First-principles data

Compound	System	Functional	Remark	ΔE_rxn (separated reactants → adsorbed products) [eV]	ΔE, separated reactants → separated products [eV]	Energy required to desorb the gaseous product [eV]
hydroxylated monoclinic ZrO2(-111), with 4.5 bridging OH per nm²	reaction O-H* + Hf(MeCp)2Me2 → O-Hf(MeCp)2Me* + CH4 (Hf(MeCp)2Me2 = dimethylbis(methylcyclopentadienyl)hafnium), 1.33 nm² cell	optB88-vdW//r2SCAN+rVV10	not checked against measurements	-2.81	-2.69	0.12